1. the gas-phase dissociation CH3CF2 → CH2=CF2 + H, parent molecule: 1,1-difluoroethyl radical: PBE0-D3(BJ)//ωB97X-D3(BJ) (remark: not checked against measurements) bond dissociation energy at 0 K 1.77 eV
2. gas-phase dissociation PCl2(OiPr) → PCl2 + OiPr: CCSD(T)//ωB97X-D3(BJ) (remark: not checked against measurements) bond dissociation energy at 0 K 3.91 eV